DD-RSH-CAM predicts that vanadium replacing tantalum in orthorhombic tritantalum pentanitride (on the 8f site with 6 N neighbours at a mean 2.09 Å) has a r_min(V–N), charge state q = -1 of 1.86 Å, a distance of the V atom from the lattice site, charge -1 of 0.13 Å, a r_min(V–N), charge state q = -2 of 2.03 Å and a distance of the V atom from the lattice site, charge -2 of 0.06 Å.